Calculated properties

crystal, system, functional, remark, result
reaction Ir(cyclo[CCH2CH2CHCHCH2CH2CH])(MeCp)* → Ir(MeCp)* + cyclo[CCH2CH2CHCHCH2CH2CH]* on Ir(111) precovered with 5.0 O per nm², slab area 1.61 × 10⁻¹⁴ cm² per cell, harmonic transition-state theory on rev-vdW-DF2, "this method missed its lab check on clean surfaces' barriers; an adsorbate's ring lies on the surface, and has nearly left its metal; only an estimate, as no saddle converged", log10 of the forward rate constant in s⁻¹ at 200 °C -8.6; log10 of the forward rate constant in s⁻¹ at 300 °C -4.7; log10 of the forward rate constant in s⁻¹ at 400 °C -2.1
the reaction Al(CH3)3Cl* → Al(CH3)2Cl* + CH3* on Rh(100), -, harmonic transition-state theory on RPBE//rev-vdW-DF2, further bonds break past the saddle, "log10 of the forward rate constant in s⁻¹ at 200 °C 10.8; log10 of the forward rate constant in s⁻¹ at 300 °C 11.1; log10 of the forward rate constant in s⁻¹ at 400 °C 11.4; log₁₀(k_−1/s⁻¹), reverse step, per site with θ = 1 for each reacting adsorbate, T = 300 °C 4.9"
reaction CoCp(CO)2* → Co(cyclo[CCHCHCHCH])(CO)2* + H* on Si-terminated CoSi2(111) precovered with 5.4 CH3 per nm², slab area 1.49 × 10⁻¹⁴ cm² per cell, harmonic transition-state theory on r2SCAN+rVV10//rev-vdW-DF2, "the same calculation in rev-vdW-DF2 missed its lab check on clean surfaces' barriers; the surface itself rearranges; may be too fast, as any rise to the separated fragments isn't counted", "log10 of the forward rate constant in s⁻¹ at 200 °C 5.2; log10 of the forward rate constant in s⁻¹ at 300 °C 7.0; log10 of the forward rate constant in s⁻¹ at 400 °C 8.2; log10(reaction probability per collision from the gas) at 300 °C, site blocking by the layer ignored -2.0"
decomposition of N2* to 2 N* on Al-terminated NiAl(100), -, harmonic transition-state theory on RPBE//rev-vdW-DF2, -, "log10 of the forward rate constant in s⁻¹ at 200 °C 4.2; log10 of the forward rate constant in s⁻¹ at 300 °C 5.8; log10 of the forward rate constant in s⁻¹ at 400 °C 6.9; log₁₀(k_−1/s⁻¹), reverse step, per site with θ = 1 for each reacting adsorbate, T = 300 °C -11.7; log10 of the reactive sticking probability at 300 °C -9.9"
dissociation of adsorbed Ru(dmbd)(CO)3 into adsorbed Ru(CH3C(CH)C(CH2)CH3)(CO)3 and adsorbed H on Ru(0001) carrying 7.5 preadsorbed NH per nm², "1.59 nm² cell, dmbd: 2,3-dimethylbutadiene", harmonic transition-state theory on r2SCAN+rVV10//rev-vdW-DF2, "the same calculation in rev-vdW-DF2 missed its lab check on clean surfaces' barriers; a ligand is bound by another atom than usual; the layer has a lower arrangement that the search missed; may be too fast, as any rise to the separated fragments isn't counted", log10 of the forward rate constant in s⁻¹ at 200 °C 3.0; log10 of the forward rate constant in s⁻¹ at 300 °C 5.0; log10 of the forward rate constant in s⁻¹ at 400 °C 6.3
"RuCl2(CO)3(ads) → RuCl2(CO)2(ads) + CO(ads) on RuAl(100) (Al termination, H precoverage 13.0 nm⁻²)", slab area 1.07 × 10⁻¹⁴ cm² per cell, harmonic transition-state theory on optB88-vdW//rev-vdW-DF2, "the same calculation in rev-vdW-DF2 missed its lab check on clean surfaces' barriers; the layer rearranges into a higher form than its reference, and a lower one may exist; it may split as it lands; the barrier may be too high, as the path starts above the reactants' lowest state; may be too fast, as any rise to the separated fragments isn't counted", log10 of the forward rate constant in s⁻¹ at 200 °C 5.9; log10 of the forward rate constant in s⁻¹ at 300 °C 7.3; log10 of the forward rate constant in s⁻¹ at 400 °C 8.2
reaction AlCpCl* → AlCl* + (Cp)* on Al/Ir-terminated IrAl(110), -, harmonic transition-state theory on optB88-vdW//rev-vdW-DF2, "the same calculation in rev-vdW-DF2 missed its lab check on barriers; an adsorbate's ring lies on the surface, and has nearly left its metal", log10 of the forward rate constant in s⁻¹ at 200 °C 9.4; log10 of the forward rate constant in s⁻¹ at 300 °C 10.2; log10 of the forward rate constant in s⁻¹ at 400 °C 10.7
reaction Si3H8* → SiH3SiH2* + SiH3* on Si-terminated C54-TiSi2(111) precovered with 4.4 CH3CH(CH3)O per nm², slab area 1.36 × 10⁻¹⁴ cm² per cell, harmonic transition-state theory on rev-vdW-DF2, "this method missed its lab check on clean surfaces' barriers; the surface itself rearranges; the layer rearranges into a lower form than its reference; an adsorbed state may be short-lived; it may split as it lands; the layer has a lower arrangement that the search missed; the saddle has no imaginary mode on a rigid slab; counts from the reactant's rearranged layer; the top may be too high, as its layer is in a higher form than the reactant's; the search may have missed a lower arrangement of the layer", log10 of the forward rate constant in s⁻¹ at 200 °C -17.1; log10 of the forward rate constant in s⁻¹ at 300 °C -12.6; log10 of the forward rate constant in s⁻¹ at 400 °C -9.5
the reaction MoO2(acac)2* → MoO2(acac)* + acac* on Mo(110) precovered with 9.1 CO per nm², "1.75 nm² cell, acac: acetylacetonate", harmonic transition-state theory on rev-vdW-DF2, "this method missed its lab check on clean surfaces' barriers; DFT didn't follow the whole path; may be too fast, as any rise to the separated fragments isn't counted", "log10 of the forward rate constant in s⁻¹ at 200 °C -1.2; log10 of the forward rate constant in s⁻¹ at 300 °C 1.4; log10 of the forward rate constant in s⁻¹ at 400 °C 3.2; log10(reaction probability per collision from the gas) at 300 °C, site blocking by the layer ignored 0.0"
reaction Ti(CH3)2Cp2* + H* → Ti(CH3)2(Cp)* + CpH* on Si/Ti-terminated Ti5Si3(0001), -, harmonic transition-state theory on r2SCAN+rVV10//rev-vdW-DF2, "the same calculation in rev-vdW-DF2 missed its lab check on barriers; run without spin, with rev-vdW-DF2's change with spin added; the program warned about an electronic state; a much lower path may exist; only an estimate, as no saddle converged", "log10 of the forward rate coefficient in s⁻¹ per surface site at 200 °C, for unit coverages of the reactants -8.8; log10 of the forward rate coefficient in s⁻¹ per surface site at 300 °C, for unit coverages of the reactants -5.1; log10 of the forward rate coefficient in s⁻¹ per surface site at 400 °C, for unit coverages of the reactants -2.4; log₁₀(k_−1/s⁻¹), reverse step, per site with θ = 1 for each reacting adsorbate, T = 300 °C -14.2"
surface decomposition of CH3CHCH* to CH2CHCH* + H* on the Al termination of Ni2Al3(10-11), -, harmonic transition-state theory on r2SCAN+rVV10//rev-vdW-DF2, the same calculation in rev-vdW-DF2 missed its lab check on barriers, "log10 of the forward rate constant in s⁻¹ at 200 °C 3.0; log10 of the forward rate constant in s⁻¹ at 300 °C 4.7; log10 of the forward rate constant in s⁻¹ at 400 °C 5.9; log₁₀(k_−1/s⁻¹), reverse step, per site with θ = 1 for each reacting adsorbate, T = 300 °C 0.8"
reaction CpH* → (Cp)* + H* on Al/Cu-terminated θ-CuAl2(101), -, harmonic transition-state theory on rev-vdW-DF2, this method missed its lab check on barriers, "log10 of the forward rate constant in s⁻¹ at 200 °C 10.0; log10 of the forward rate constant in s⁻¹ at 300 °C 10.9; log10 of the forward rate constant in s⁻¹ at 400 °C 11.5; log₁₀(k_−1/s⁻¹), reverse step, per site with θ = 1 for each reacting adsorbate, T = 300 °C 5.4; log10 of the reactive sticking probability at 300 °C -1.5"